DFT results

[HSE06+D3] bismuth diselenide (C2/m), atomically thin sheet, 2 layers: ⟨dNN⟩ = 2.557 Å, vertical distance between the top and bottom atoms = 8.309 Å, average interlayer spacing = 5.099 Å
[r²SCAN] LaCN2F(100) surface (Cmcm), 7.7 Å film: ⟨dNN⟩ = 1.694 Å, distance between the top and bottom atomic planes of the slab = 6.126 Å, min. internuclear distance = 1.222 Å
[r²SCAN] Y4ScAg5 (P4/mmm), (101) surface, 10.3 Å film: ⟨dNN⟩ = 3.006 Å, distance between the top and bottom atomic planes of the slab = 9.621 Å, min. internuclear distance = 2.881 Å
[GGA-PBEsol] GaFeMnMo(110) surface (F-43m), 4.1 Å film: ⟨dNN⟩ = 2.417 Å, distance between the top and bottom atomic planes of the slab = 2.635 Å, min. internuclear distance = 2.378 Å